Simulation summary

Compound	Space group	Functional	Result
InGa3N2As2	No. 6	PBE	average In nearest-neighbor distance 2.258 Å; average Ga nearest-neighbor distance 1.987 Å
Al3InGa2Te4S4	No. 6	PBE	average In nearest-neighbor distance 2.770 Å; average Al nearest-neighbor distance 2.503 Å
In2GaTe2S2	No. 6	PBE	average In nearest-neighbor distance 2.682 Å